First-principles data

bare (100) surface of TiN, ordered monolayer of the phosphonic acid C8H19O3P (R-PO(OH)2 → RPO3H* + ½ H2, R = octyl), 4.48 molecules per nm², 2 per cell
functional: r²SCAN+rVV10 on rev-vdW-DF2 geometries
remark: not checked against measurements
ΔE_rxn per molecule (vs uncoated surface + gas, negative if favourable): -4.01 eV
work function of the bare surface: 2.78 eV

bare W(110) surface, ordered monolayer of the alkyne C6H10 (R-C≡CH → RCC* + ½ H2, R = butyl), 4.04 molecules per nm², 2 per cell
functional: rev-vdW-DF2
remark: not checked against measurements
ΔE_rxn per molecule (vs uncoated surface + gas, negative if favourable): -3.95 eV
reaction energy per unit area relative to the uncoated surface and gas-phase molecules (negative = favorable): -16.0 eV/nm²
work function of the bare surface: 5.07 eV

bare Ag(111) surface, ordered monolayer of the carboxylic acid C5H10O2 (R-COOH → RCOO* + ½ H2, R = butyl), 4.63 molecules per nm², 1 per cell
functional: optB88-vdW on rev-vdW-DF2 geometries
remark: not checked against measurements
ΔE_rxn per molecule (vs uncoated surface + gas, negative if favourable): -0.72 eV

pristine α-Al2O3(0001), ordered monolayer of the carboxylic acid C9H18O2 (R-COOH → RCOO* + H*, R = octyl, H* on a surface anion), 3.41 molecules per nm², 2 per cell
functional: rev-vdW-DF2
remark: not checked against measurements
ΔE_rxn per molecule (vs uncoated surface + gas, negative if favourable): -2.86 eV
reaction energy per unit area relative to the uncoated surface and gas-phase molecules (negative = favorable): -9.7 eV/nm²